Crystal; Space group; System; Theory; Remark; Electron affinity [eV]
CsCuAs; C2/m; (010) surface, 4.1 Å film; r²SCAN+SOC; -; 2.69
MgCdSe2; R-3m; (11-20) face, 7.9 Å thick film; r2SCAN meta-GGA; -; 4.31
La2STe2; Cmc21; (100) face, 9.0 Å thick film; r2SCAN meta-GGA; -; 3.09
FeTeO3F; P21/c; (001) face, 6.2 Å thick film; HSE06 hybrid DFT; not the ground state; 3.63